Calculated properties

compound, symmetry, system, method, result
tetragonal Ni3Co2, I4/mmm, -, r2SCAN meta-GGA, net magnetic moment 1.18 μB/atom
orthorhombic Bi3Sc4Se, Cmmm, compare: mixture, LDA against the same mixture relaxed again, energy in LDA above the mixture of its competing phases 40 meV per atom
orthorhombic SnBa3Br2, Immm, -, r2SCAN+rVV10, net magnetic moment 0.00 μB/atom
MgHfBr6, R3, -, r2SCAN+U, formation energy -1.65 eV/atom
monoclinic BaTeO3, P21/m, -, "G0W0 from r2SCAN, before the exciton", "computed band gap by G0W0, before the exciton 4.78 eV"
tetragonal BeLi2GeSe4, I-4, -, TASK, computed excess of the least direct gap over the band gap in TASK 0.47 eV
hexagonal AuBaSb, P63/mmc, -, GGA-PBEsol, shear modulus 29 GPa; Young's modulus 73 GPa
tetragonal WTaB, P4/mbm, -, r2SCAN meta-GGA, net magnetic moment 0.00 μB/atom